AlIn5Te3Se3, ultrathin sheet
functional: DFT-PBEsol
mixing energy relative to isostructural In2TeSe and Al2TeSe sheets: -5.868 meV atom⁻¹